DFT results

Within optPBE-vdW, a sheet of VSCl (C2/m) (1 layer) is found to have a net magnetic moment μ of 0.7 μB per atom.

In the lab, AlFe3 (Fm-3m) shows a saturation moment per atom of 1.3 μB. Within DFT-PBEsol, AlFe3 (No. 63) is found to have a net magnetic moment μ of 1.6 μB per atom.

Within DFT-PBEsol, Bi2Mn2Ba (No. 11) (remark: not the ground state) is found to have a net magnetic moment μ of 1.4 μB per atom.

Ni3Pt2Co(10-10) surface (No. 164) (4.6 Å thick) was studied in HSE12s (remark: doubtful: the run may have ended in a false, metastable or unconverged electronic or spin state), where its net magnetic moment μ equals 1.0 μB per atom.

Within HISS, SbVO4(001) surface (No. 14) (10.3 Å thick) (remark: not the ground state) is found to have a net magnetic moment μ of 0.2 μB per atom.

PdCo2Fe3(101) surface (No. 123) (10.4 Å thick) was studied in DFT-r2SCAN, where its net magnetic moment μ equals 2.2 μB per atom.

Within DFT-PBEsol, Pt2NiCo5Fe6 (No. 38) is found to have a net magnetic moment μ of 1.9 μB per atom.

Co2Ni3Al3 (Amm2) was studied in SOGGA11, where its net magnetic moment μ equals 0.1 μB per atom.

Within DFT (LDA), SnMn2F6(11-20) surface (No. 162) (11.1 Å thick) is found to have a net magnetic moment μ of 1.1 μB per atom.

AlCrTi4C2(11-20) surface (No. 187) (4.5 Å thick) was studied in DFT-r2SCAN (remark: doubtful: the cells may be in different spin or electronic states, so their differences needn't come from the stated change), where its net magnetic moment μ equals 0.3 μB per atom.

The (10-10) surface of FeCo3Pd2 (P-3m1) (9.0 Å film) was studied in DFT-HSE06, where its net magnetic moment μ equals 1.6 μB per atom.

Within HSEsol, Ni4MnGe(100) surface (No. 12) (3.7 Å thick) is found to have a net magnetic moment μ of 1.1 μB per atom.

MnW4(100) surface (No. 87) (10.3 Å thick) was studied in HISS, where its net magnetic moment μ equals 0.6 μB per atom.

Al2CoIr (No. 123) was studied in DFT-r2SCAN, where its net magnetic moment μ equals 0.1 μB per atom.

RuFeIr4 (Pmmm) was studied in DFT-r2SCAN, where its net magnetic moment μ equals 0.4 μB per atom.

Within DFT-PBEsol, GaFe2Mn (No. 71) (remark: doubtful: it relaxed to a cell whose proportions differ from the given one's by over 8%) is found to have a net magnetic moment μ of 1.4 μB per atom.

Within DFT-r2SCAN, SnCoIrSc(110) surface (No. 216) (4.4 Å thick) is found to have a net magnetic moment μ of 0.2 μB per atom.

An isolated sheet of CrTe2I (No. 12) (2-layer) was studied in r2SCAN+rVV10, where its net magnetic moment μ equals 0.8 μB per atom.

Within DFT-r2SCAN, CrPdAs (Pnma) is found to have a net magnetic moment μ of 1.1 μB per atom.

Within DFT-r2SCAN, Bi2MnMgS4Cl2 (No. 12) (remark: not the ground state) is found to have a net magnetic moment μ of 0.5 μB per atom.

Within DFT-r2SCAN, the (110) surface of Ta3Nb4Mn (P4/mmm) (4.5 Å film) (remark: doubtful: the cells may be in different spin or electronic states, so their differences needn't come from the stated change) is found to have a net magnetic moment μ of 0.2 μB per atom.

Within DFT-r2SCAN, Ga8Ir4FeMn (No. 12) is found to have a net magnetic moment μ of 0.4 μB per atom.

InNi3(311) surface (No. 221) (6.7 Å thick) was studied in DFT-HSE06, where its net magnetic moment μ equals 0.6 μB per atom.

Within PBEsol+SOC, NiCo2(001) surface (No. 141) (10.3 Å thick) is found to have a net magnetic moment μ of 1.4 μB per atom.

Within DFT-PBEsol, Ni3Co4(0001) surface (No. 176) (5.9 Å thick) is found to have a net magnetic moment μ of 1.3 μB per atom.

Cr6YGe6(10-11) surface (No. 191) (7.7 Å thick) was studied in DFT-r2SCAN (remark: doubtful), where its net magnetic moment μ equals 0.6 μB per atom.

Within DFT-PBEsol, Ir4MnTa3 (No. 65) is found to have a net magnetic moment μ of 0.1 μB per atom.

MnTl2Br2Cl4 (No. 139) was studied in DFT-PBEsol, where its net magnetic moment μ equals 0.3 μB per atom.

Al6NiRhCo4 (No. 44) was studied in DFT-PBEsol, where its net magnetic moment μ equals 0.1 μB per atom.

CrSeBr (No. 156) was studied in HSEsol, where its net magnetic moment μ equals 1.0 μB per atom.

Within HSE12s, Al4Co8ScZr3 (No. 221) is found to have a net magnetic moment μ of 0.7 μB per atom.

A (001) film of NdTe (about 10 Å thick, with La for the outermost Nd) was studied in DFT-r2SCAN, where its net magnetic moment μ equals 0.6 μB per atom.